First-principles data

formula; symmetry; system; method; cell volume per atom [Å3/atom]
La4As3; I-43d; -; PBEsol; 27
CsCuPdSe5; P2_1/m; -; r2SCAN+rVV10; 26
BaLaCuSe3; Pnma; -; r2SCAN; 28
Cu3Mn3O8; C2/m; -; r2SCAN; 10
FeSbSe; P21/c; -; r2SCAN+rVV10; 18
Y16NiSi31; Fmm2; nonmagnetic calculation; r2SCAN; 19
PbMg3V16O36; I4; -; r2SCAN+U; 12
LaRu2Ge2; I4/mmm; -; r2SCAN; 19
Hf2AlN MAX phase; P6_3/mmc; nonmagnetic calculation; r2SCAN; 16
In2AlN3; Cmc21; -; r2SCAN; 14
Cs2Mn2Cl7; Cmmm; -; r2SCAN+U+rVV10; 30
Tb5SiTe4; I4/m; -; r2SCAN+rVV10; 28
Ca47MoSn16O16; I4/mmm; -; r2SCAN; 22
MoRh18Zn10B8; P4/mbm; -; r2SCAN; 12
Bi10Mo3O24; C2; -; r2SCAN; 16
Ni7ZnP2; I4/mmm; -; r2SCAN; 11